First-principles data

Task: estimate the rSCAN result for Sb3AsS3 (space group R3m).
Answer: hole effective mass (harmonic mean over directions) 1.085 mₑ